When a C atom (bonded to H, O and 2 C) of intact adsorbed iPrOH on bare GaN(10-10) (coverage 1.01 per nm²) is calculated with PBEsol ΔSCF on r2SCAN+rVV10 geometries (remark: its lab check passed, but had no case like this; at best metastable, as a reacted form is lower), the C 1s core ionization energy (relative to the vacuum level of the surface with no adsorbate, calibrated using one experimental peak) is 291.73 eV.